rev-vdW-DF2 gives cyclo[C(CH)CCCHCH(O)]* → cyclo[C(CH)CCCCH(O)]* + H* on Ir(100) (remark: not checked against measurements) an energy change of the surface reaction, each species adsorbed on its own of 0.39 eV.